Simulation summary

compound  space group  system  theory  remark  result
NpNi2Si2  I4/mmm  +2.25% biaxial strain in the (110) plane  PBEsol+SOC  doubtful: the average over energy may be far from the value at the Fermi level itself, and can even change the other way  DOS near E_F (about ±0.4 eV) 1.478 states/eV per atom
SnTiPtSe6  P-31m  -  rSCAN  -  DOS near E_F (about ±0.4 eV) 0.219 states/eV per atom
Ba3O4Pd  R-3c  -  PBEsol  -  DOS near E_F (about ±0.4 eV) 0.693 states/eV per atom
SeTeZr2  Amm2  -  r²SCAN  -  DOS near E_F (about ±0.4 eV) 0.410 states/eV per atom; E − E(Pmc21 ordering) 7.422 meV per atom